{"formula": "Zr₅GaSn₂", "sg": "I4/mcm, #140", "xc": "DFT-PBEsol", "bulk modulus [GPa]": 118}
{"formula": "Si₅CGe₄", "sg": "Cm, #8", "xc": "PET-MAD-S 1.6 (machine-learned potential)", "bulk modulus [GPa]": 92}
{"formula": "CoNi₂Zn", "sg": "P4/mmm, #123", "xc": "PET-OMat-S (machine-learned potential)", "bulk modulus [GPa]": 173}
{"formula": "ordered In₂Al₀.₅Ga₀.₅PBi₂", "sg": "C222, #21", "xc": "SevenNet-l3i5 (machine-learned potential)", "bulk modulus [GPa]": 42}